We ran r2SCAN ΔSCF on r2SCAN+rVV10 geometries on a surface Co atom (bonded to 9 Co, and to Cl and Hf of the adsorbate; 0.1 Å above the adsorbate-free surface's top heavy atom) beside the adsorbed product of the step HfCl4 → HfCl3* + Cl* on pristine cobalt (0001) substrate (adsorbed at an areal density of 1.19/nm²) (remark: its lab check passed, but had no case like this; its calibration, in a metal, may not carry over; the product may have lower forms; about the mean of a spin-split line) and found that its Co 2p3/2 binding energy (referenced to the Fermi level, calibrated to one measured line) is 778.32 eV. We ran r2SCAN+rVV10 on the clean C(100)-(2×1) surface of diamond, with symmetric dimers, after uptake of 23.7 F atoms/nm² (1.01 nm² surface cell) (remark: a rebuilt layer, which a real surface needn't reach; r2SCAN+rVV10's magnetism here may be an artefact; this method missed its lab check on level shifts) and found that its highest occupied state of the slab relative to the vacuum level is -8.62 eV and its CBM of the slab vs. vacuum is -4.81 eV.